vdW-DF2 predicts that sulfur adatom on the clean RuAl (110) surface (1.00 adsorbates per nm²) has a shortest bond from adsorbate S to surface Ru of 2.38 Å.
r²SCAN+rVV10 gives MeSH adsorbed on bare Ru(0001) (undissociated, 0.99 molecules/nm²) (remark: at best metastable, as a reacted form is lower in r2SCAN+rVV10) a shortest bond from adsorbate S to surface Ru of 2.31 Å, a largest-magnitude change in S-H bond length on adsorption (signed) of 0.018 Å, a largest-magnitude change in S-C bond length on adsorption (signed) of 0.009 Å and a largest-magnitude change in C-H bond length on adsorption (signed) of 0.004 Å.
vdW-DF2 gives an ethanethiol molecule adsorbed on the clean (110) surface of RuO2 (undissociated, 0.85 molecules/nm²) (remark: at best metastable, as a reacted form is lower in r2SCAN+rVV10) a shortest bond from adsorbate S to surface Ru of 2.52 Å.